Calculated properties

PBEsol run on ordered Mg0.5Zn0.5O (No. 156) finished: heat of formation = -2.10 eV/atom
PET-OMAD-S (machine-learned potential) run on Pd2BiAs (P-6m2) finished: polycrystalline shear modulus in the Voigt-Reuss-Hill approximation = 11.63 GPa, VRH Young's modulus = 33.78 GPa, elastic tensor component C11 = 126.4 GPa, elastic tensor component C12 = 112.9 GPa, elastic tensor component C13 = 110.1 GPa, elastic tensor component C33 = 133.5 GPa
PBE run on NbWV2O8 (P2/m), -0.75% uniaxial strain along [100] finished: volume per atom = 11.0 Å^3/atom
r2SCAN run on Ru2 Sn3 (No. 116) finished: average DOS within approximately ±0.4 eV of the Fermi level = 0.093 states/eV per atom